First-principles data

GGA-PBEsol gives the B-type Y$_2$O$_3$(100) surface (11.3 Å film) a nearest-neighbor distance averaged over all atoms of 2.211 Å, a film thickness measured between the outermost atomic centers of 10.28 Å and a minimum atomic pair distance r$_{min}$ of 2.158 Å. GGA-PBE predicts that the CsCl-type CoSi(110) surface (Pm-3m) (9.8 Å film) has a nearest-neighbor distance averaged over all atoms of 2.351 Å, a film thickness measured between the outermost atomic centers of 8.062 Å and a minimum atomic pair distance r$_{min}$ of 2.292 Å.